Crystal, Space group, Case, Theory, Result
Ho3AlN, Pm-3m, -, r2SCAN, mass density 8.46 g/cm3; decomposition energy (negative if stable) -69 meV per atom; electronic DOS g(EF) 0.37 per eV per atom
Sc5ZrN4, Cm, -, PBEsol, mass density 4.48 g/cm3; decomposition energy (negative if stable) 18 meV per atom; electronic DOS g(EF) 0.45 per eV per atom
RbHg(NO3)Cl2, P63/mmc, -, r2SCAN+rVV10, mass density 4.44 g/cm3; decomposition energy (negative if stable) 1 meV per atom; crystal binding energy relative to isolated atoms 3.21 eV/atom
Sr16Ni15OsO48, Cm, -, r2SCAN+U, mass density 5.51 g/cm3; decomposition energy (negative if stable) 27 meV per atom
BaCaSi, Pnma, -, r2SCAN, mass density 3.44 g/cm3; decomposition energy (negative if stable) -39 meV per atom; crystal binding energy relative to isolated atoms 3.46 eV/atom
TiPt12In3, Im-3m, -, r2SCAN, mass density 17.85 g/cm3; decomposition energy (negative if stable) 3 meV per atom; crystal binding energy relative to isolated atoms 5.58 eV/atom; electronic DOS g(EF) 0.65 per eV per atom
In2GeSe, I41/amd, -, r2SCAN+rVV10, mass density 6.74 g/cm3; decomposition energy (negative if stable) 122 meV per atom; crystal binding energy relative to isolated atoms 3.22 eV/atom; electronic DOS g(EF) 0.42 per eV per atom
Ni24Ge8N, Pm-3m, no spin, r2SCAN, mass density 9.17 g/cm3; crystal binding energy relative to isolated atoms 4.66 eV/atom; electronic DOS g(EF) 0.683 per eV per atom